Computed values

[r²SCAN] Li2MnN2 (space group P-3m1): formation energy = -0.6 eV/atom
[r²SCAN] Sc(CN2)F (space group P2/m): formation energy = -1.7 eV/atom
[r²SCAN] TlOF (space group P4/nmm): formation energy = -1.3 eV/atom
[PBE] Rh2Ir2Be3B (space group Cmmm): formation energy = -0.5 eV/atom
[r2SCANh] ordered Ga0.8Al0.2N (space group I-4): formation energy = -0.9 eV/atom
[r²SCAN] Yb3Au4 (space group R-3): formation energy = -0.9 eV/atom
[r2SCAN+U] MgCrVO4 (space group Imma): formation energy = -2.7 eV/atom
[r2SCAN+rVV10] Pb7Cu2O8Br2 (space group Cm): formation energy = -1.1 eV/atom
[r2SCAN+rVV10] Mg2PdSb (space group Fm-3m): formation energy = -0.4 eV/atom
[r2SCAN+D4] TeO2 (space group Pnma): formation energy = -1.0 eV/atom [experiment: TeO2 (P41212): formation enthalpy = -322.6 kJ/mol (298 K)]
[r²SCAN] La2(CN2)NCl (space group Cmmm): formation energy = -1.6 eV/atom
[r²SCAN] Ca4Gd3I17 (space group Cm): formation energy = -1.7 eV/atom
[PBE] USn3 (space group Pm-3m): formation energy = -0.2 eV/atom [experiment: formation enthalpy = -96.6 kJ/mol (298 K)]
[LDA] NiSnTe2 (space group R-3m): formation energy = -0.1 eV/atom
[r²SCAN] ThOsIrBeSi (space group P21/m), no spin: formation energy = -0.8 eV/atom
[r2SCAN+rVV10] AlCrO3 (space group R-3): formation energy = -2.9 eV/atom
[r²SCAN] K2SrSnI6 (space group P2/m): formation energy = -1.4 eV/atom
[r2SCAN+rVV10] CsZnP (space group P63/mmc): formation energy = -0.5 eV/atom
[r²SCAN] Ta4O7Cl5 (space group Pmmm): formation energy = -2.5 eV/atom
[r²SCAN] Li3Si (space group P63/mmc): formation energy = -0.1 eV/atom
[r2SCAN+rVV10] RbRuBr3 (space group Pm-3m), no spin: formation energy = -0.7 eV/atom
[r2SCAN+D4] YI3 (space group R-3): formation energy = -1.6 eV/atom [experiment: formation enthalpy = -147.4 kcal/mol (298 K)]
[PBE] GeTa3Te6 (space group Cmc21): formation energy = -0.4 eV/atom
[r2SCAN+U] SrPrCrO4 (space group I4mm): formation energy = -3.1 eV/atom
[r²SCAN] ScFe6P4 (space group P-6m2): formation energy = -0.5 eV/atom
[r2SCAN+D3] (BrCl)(ICl) (space group Aem2): formation energy = -0.1 eV/atom
[r2SCAN+U] NaMnPd2O6 (space group C2/m): formation energy = -1.2 eV/atom
[PBE] TaVGeC (space group P63mc): formation energy = -0.5 eV/atom
[r²SCAN] Na2CdSe2 (space group Cc): formation energy = -1.1 eV/atom
[PBE] Cs3RbTe (space group Pm-3m), no spin: formation energy = -0.5 eV/atom
[r2SCAN+U] FeAmO3 (space group Pnma): formation energy = -2.5 eV/atom
[r²SCAN] NbVCo4Zn2 (space group P4/mmm): formation energy = -0.2 eV/atom